r²SCAN + Landauer transport predicts that the Σ3 [1-10] (55-1)/(117) asymmetrical tilt grain boundary in bcc tungsten (remark: this method missed its lab check; may not be converged) has a RA product of 1.57 fΩ m², a mean probability of electron backscattering into the (55-1) grain for incidence from that grain of 55.2 %, a mean probability of electron backscattering into the (117) grain for incidence from that grain of 58.8 % and a Landauer conductance divided by cross-sectional area of 0.3623 ×10¹⁵ S/m².
DFT (LDA) predicts that Ca-doped m-HfO2 (P21/c), 3.12 cat% Ca, with 1.56% compensating O vacancies (on a (001) polar-phase template at -1% epitaxial strain, in its own energetically favored orientation, one Hf31CaO63 quasirandom configuration) (remark: not checked against measurements) has a theoretical E_g (counting any defect levels) of 3.78 eV.
DFT-r2SCAN predicts that an O atom (of a hydroxyl; neighbours In at 2.12 Å (which has 5 O), In at 2.31 Å (6 O); H at 0.979 Å; 0.98 Å from the defect) at interstitial H (charge +1; as a hydroxyl; nearest metals In at 2.5 Å, Ga at 2.6 Å, In at 2.7 Å, In at 2.7 Å and In at 2.8 Å) in a-In–Ga–Zn–O with cation ratio In:Ga:Zn = 3:1:1 (remark: not checked against measurements; a learned potential made the glass; without the cell's charged background, about 0.2 eV higher per unit of positive charge; with the core hole its sign may differ) has an initial-state O 1s core-level binding energy shift relative to the O average in the defect-free film of 0.91 eV and an initial-state O 1s core-level binding energy shift relative to the same atom in the defect-free structure of 1.39 eV.
r²SCAN + T-matrix and Boltzmann transport gives Hf on Sn's site in rutile SnO2 in P42/mnm (neutral, 1e20 defects/cm³) (remark: this method missed its lab check) an average rate of phonon scattering by defects at 1.5 THz of 0.61 ns⁻¹, an average rate of phonon scattering by defects at 2 THz of 5.4 ns⁻¹, an average rate of phonon scattering by defects at 3 THz of 51 ns⁻¹, an average rate of phonon scattering by defects at 4 THz of 35 ns⁻¹, an average rate of phonon scattering by defects at 6 THz of 19 ns⁻¹ and an average rate of phonon scattering by defects at 8 THz of 33 ns⁻¹.